Simulation summary

Q: What does r²SCAN give for Ni₁₂Fe₃Cr [P4/mmm]?
A: The average Bader charge of Cr is 0.82 e, the average Bader charge of Fe is 0.52 e and the average Bader charge of Ni is -0.20 e.

Q: What does r²SCAN+U give for GdNiO2 [C2/m]?
A: The bulk/shear modulus ratio is 4.83, the vl is 4.87 km s⁻¹, the S-wave velocity VS is 1.96 km s⁻¹, the average speed of sound is 2.22 km s⁻¹, the Debye temperature is 262 K and the minimum lattice thermal conductivity κ_min is 0.77 W/m·K.

Task: estimate the r²SCAN result for Sn₄Pd₃IrSr₂ [P4̄m2].
Answer: average Bader charge of Sr 1.43 e, average Bader charge of Ir -1.13 e, average Bader charge of Pd -0.88 e and average Bader charge of Sn 0.23 e

Q: What does r²SCAN give for SnAu [Fddd] (remark: elastically unstable)?
A: The second-order elastic constant C11 is 108 GPa, the second-order elastic constant C12 is 74.5 GPa, the second-order elastic constant C13 is 53.8 GPa, the second-order elastic constant C22 is 126 GPa, the second-order elastic constant C23 is 51.7 GPa and the second-order elastic constant C33 is 127 GPa.

Q: What does r²SCAN give for Pd₃Rh [I4/mmm]?
A: The ρ × λ (worst axis) is 10.5 ×10⁻¹⁶ Ω m² and the spin polarization P of the electric current is -3 %.

Q: What does r²SCAN give for Hf2Co3Ru [R-3m]?
A: The average spin moment ms per Co site including the moments it induces is 1.39 μB.

Q: What does r²SCAN+rVV10 give for Bi₂MgCaBa [Cmc2₁]?
A: The formation energy per atom is -1.01 eV/atom.

Q: What does r²SCAN give for Sn₂Ga₂Y [Cmcm]?
A: The average Bader charge of Y is 1.55 e, the average Bader charge of Ga is -0.28 e and the average Bader charge of Sn is -0.49 e.

Task: estimate the r²SCAN result for ZrScGe₂ [Amm2].
Answer: real relative permittivity (n² − k²) at 633 nm 6.4 and imaginary part of the relative permittivity at 633 nm 18

Task: estimate the r²SCAN result for Mg₆Sr₅Ba [Cmmm].
Answer: ρ × λ (worst axis) 22.7 ×10⁻¹⁶ Ω m²

Task: estimate the r²SCAN result for Nb₂TaHfC₄ [P2/m].
Answer: Hf-site Vzz -2.32 ×10²¹ V/m², ηQ(Hf) 0.43, Hf quadrupolar coupling magnitude 189 MHz, frequency of the uppermost Hf NQR line 39.7 MHz, Ta-site Vzz -5.00 ×10²¹ V/m² and ηQ(Ta) 0.46

Q: What does r²SCAN+rVV10 give for La3SnN [P63/mmc]?
A: The unscreened plasma frequency is 2.40 eV, the r.m.s. Fermi speed is 3.02 ×10⁵ m/s, the electrical resistivity times electron MFP is 29.0 ×10⁻¹⁶ Ω m², the lowest plasma frequency ωp is 2.32 eV, the ωp,max is 2.54 eV and the product of bulk resistivity and mean free path (ρ0λ) along the optimal axis is 24.1 ×10⁻¹⁶ Ω m².

Q: What does r²SCAN+U+rVV10 shifted to the HSE06 gap give for V₆O₅F₁₉ [P1]?
A: The n(589 nm) at 46° from the b axis is 1.74, the refractive index at 589 nm normal to the ab plane is 1.89 and the refractive index n at 43° from [100] (λ = 589 nm) is 1.95.

Q: What does r²SCAN+rVV10 give for C₁₈H₂₄F₁₂N₈NiP₂ [P1̄]?
A: The electron mass 3° off the a-axis is 1.6 m0, the conduction-band effective mass 17° off the ac-plane normal is 5.0 m0 and the electron effective mass me* at 17° to [11̄1̄] is 16 m0.

Task: estimate the r²SCAN+rVV10 shifted to the HSE06 gap result for C₁₅H₁₄O₆ [P2₁].
Answer: static refractive index n(0) 1.68, ε_inf 2.81, RI at 589 nm 1.70, static electronic birefringence 0.146, 589 nm birefringence 0.163 and Abbe coefficient 36

Q: What does r²SCAN give for La5Zr3N8 [R-3m]?
A: The 450 nm reflectance is 23 %, the 550 nm reflectance is 16 %, the 633 nm reflectance is 10 % and the 650 nm reflectance is 9 %.